Computed values

## triclinic Sb4As2SeS2 (P1), Cm-type ordering
MS-B86bl results
remark: doubtful: it includes the strain energy of another functional's geometry
configurational energy (C2/m ordering taken as zero): -2.258 meV/atom

## monoclinic NbTaCN (P21/m)
MS-PBEl results
remark: doubtful: it includes the strain energy of another functional's geometry
configurational energy (C2/m ordering taken as zero): -1.954 meV/atom

## monoclinic CrVB2 (Cm)
rSCAN results
remark: doubtful: it includes the strain energy of another functional's geometry
configurational energy (C2/m ordering taken as zero): -2.814 meV/atom

## triclinic SnZrHf2S8 (P1), P1-type ordering
DFT-LDA results
remark: doubtful: it includes the strain energy of another functional's geometry
configurational energy (C2/m ordering taken as zero): 1.126 meV/atom